Calculated properties

At the PET-MAD-S 1.6 (machine-learned potential) level, TaKCsBr4I2 [I-4m2] (remark: doubtful: the cell and its end members may not have kept one structure) shows an energy of mixing ΔE_mix (reference states: Cs2TaBr4I2 and K2TaBr4I2, both in space group I4/mmm) of 3.560 meV per atom.